crystal	system	functional	unsigned imaginary frequency νi [cm-1]	sum of Hirshfeld atomic charges Σq over the fragment from reactant 1 [e]
transition state of the gas-phase ligand exchange Ir(acac)3 + BH3 → IrH(acac)2 + BH2OC(CH3)(CHC(CH3)(O))	singlet path, step 2 of 2; acac: acetylacetonate	ωB97X-D3(BJ)	108	0.07
the transition state of the gas-phase protolysis W(NH2)F5 + NH3 → W(NH2)2F4 + HF	singlet path	ωB97X-V	159	-0.09